adsorbate-free Rh(111), surface Rh atom (bonded to 9 Rh, and to 2 C of the adsorbate; 0.2 Å above the adsorbate-free surface's top heavy atom; one of 2 alike) beside intact adsorbed CoCp2, surface coverage 1.01 nm⁻²
functional: r2SCAN+rVV10
remark: partly dissociated, with a bond stretched by over 18%; includes a rearrangement of the slab
length of the shortest rhodium–rhodium bond: 2.67 Å
largest bond length d(Rh–Rh): 2.79 Å
Rh–C(ads) bond length: 2.16 Å